First-principles data

Ba₂ZrRuO₆ [Fm3̄m, no. 225], neutral Ba vacancy (V_Ba), calculated in a cell of 30 atoms / HSE06 hybrid DFT / net spin magnetization integrated over the cell 8 μB / max. atomic spin moment m_s 1.704 μB
CrSnO₂ [P6₃/mmc, no. 194], neutral Sn vacancy (V_Sn), calculated in a cell of 32 atoms / r2SCAN+rVV10 / net spin magnetization integrated over the cell 23.66 μB / max. atomic spin moment m_s 2.617 μB
ordered AlAs₀.₄Sb₀.₆ [R3m, no. 160], neutral Al vacancy (V_Al) (site 5 of 5), calculated in a cell of 40 atoms / AM05 (remark: doubtful) / net spin magnetization integrated over the cell 0.982 μB
Na2CoF2Cl2 [C2/m], S substituting for Cl, 1 in 8 / r2SCAN meta-GGA / net spin magnetization integrated over the cell 13 μB / max. atomic spin moment m_s 2.638 μB
2H-tungsten disulfide [P6₃/mmc, no. 194], substitutional Y on the W site (Y_W), substituted fraction x = 1/8 / MS0 (remark: doubtful: the moment doesn't fit the electron count, so bands are partly filled on this k-mesh) / net spin magnetization integrated over the cell 2.063 μB / max. atomic spin moment m_s 0.371 μB
scheelite-type lutetium orthovanadate, substitutional Sr on the Lu site (Sr_Lu), substituted fraction x = 1/4 / WC / net spin magnetization integrated over the cell 0.996 μB / max. atomic spin moment m_s 0.149 μB
Cd2GeAs4 [Pnma], V substituting for Cd, 1 in 8 / MGGAC / net spin magnetization integrated over the cell 2.985 μB / max. atomic spin moment m_s 2.532 μB
spinel MgV2O4 [Fd-3m], Re substituting for Mg, 1 in 4 / HSEsol (remark: not the ground state) / net spin magnetization integrated over the cell 17 μB / max. atomic spin moment m_s 2.229 μB
thortveitite-type indium disilicate, substitutional Nb on the In site (Nb_In), substituted fraction x = 1/6 / DFT (PBEsol) (remark: doubtful: the moment doesn't fit the electron count, so bands are partly filled on this k-mesh) / net spin magnetization integrated over the cell 1.332 μB / max. atomic spin moment m_s 0.946 μB
zirconium dioxide [P4₂/nmc, no. 137], substitutional Ni on the Zr site (Ni_Zr), substituted fraction x = 1/8 / r2SCAN meta-GGA / net spin magnetization integrated over the cell 4 μB / max. atomic spin moment m_s 2.038 μB
CaHf₂Ni₉ [C2/m, no. 12], substitutional Pt on the Ni site (Pt_Ni) (site 2 of 3), substituted fraction x = 1/27 / r2SCAN meta-GGA (remark: doubtful: two programs disagree under PBEsol) / net spin magnetization integrated over the cell 3.863 μB
FrNbOBr₄ [C2, no. 5], substitutional N on the O site (N_O), substituted fraction x = 1/5 / r2SCAN meta-GGA / net spin magnetization integrated over the cell 1 μB / max. atomic spin moment m_s 0.490 μB
B-Nb2O5 [C2/c], Lu substituting for Nb, 1 in 8 / DFT (PBEsol) / net spin magnetization integrated over the cell 2 μB / max. atomic spin moment m_s 0.586 μB
ordered Hf₀.₅Zr₀.₅SSe [P3m1, no. 156], substitutional I on the Se site (I_Se) (site 4 of 4), substituted fraction x = 1/16 / rVV10 (remark: doubtful) / net spin magnetization integrated over the cell 0.273 μB / max. atomic spin moment m_s 0.035 μB
calcium titanate [R3̄, no. 148], substitutional F on the O site (F_O), substituted fraction x = 1/24 / r2SCAN meta-GGA / net spin magnetization integrated over the cell 1 μB / max. atomic spin moment m_s 0.500 μB
rocksalt magnesium oxide, substitutional Ga on the Mg site (Ga_Mg), Ga doping level: 12.5% / r2SCAN meta-GGA (remark: doubtful) / net spin magnetization integrated over the cell 0.454 μB / max. atomic spin moment m_s 0.193 μB